Task: estimate the r2SCAN+rVV10 result for the etch step (*O)2Si(OH)2 + HCl(g) + H2O(g) → (*O)2SiCl(OH) + H2O(g) + H2O(g) (HCl replacing OH, with H2O as the proton's relay) on α-quartz SiO2(0001) with 9.7 geminal OH groups per nm² (1.44 nm² surface cell).
Answer: ZPE correction to the reaction energy (separated reactants → separated products) 0.03 eV